crystal, space group, system, functional, remark, "direct multiphonon-emission cross section for conduction-band electron capture at 300 K, q = +1 [cm²]", "direct multiphonon-emission cross section for conduction-band electron capture at 150 K, q = +1 [cm²]", "direct multiphonon-emission cross section for conduction-band electron capture at 450 K, q = +1 [cm²]", direct multiphonon rate coefficient for electron capture at T = 300 K into the defect with initial charge q = +1 [cm³/s], "activation energy of the electron capture cross-section near 300 K, charge state +1 [eV]"
hafnium oxide, Pca21, "Ta_Hf center, total magnetization (μB): 0 for q = +1, 1 for q = 0", HSE06 + one-dimensional multiphonon theory, "from an extrapolated curve; other routes probably dominate; near or past the s-wave limit, so it only shows fast capture; such values missed their lab check badly, and real capture can be far faster", 8.4e-15, 1.3e-14, 7.6e-15, 7.1e-08, -0.01